DFT results

Sb-on-Si substitution with 1 Ti, 2 Ge and 2 Si neighbours at the a-Ti₀.₆₂(Si,Ge)0.38-on-Si₀.₅Ge₀.₅ contact (layer 2, site 3, sample 2)
functional: PET-MAD (a learned potential, unrelaxed)
ΔE_seg (bulk reference): -0.328 eV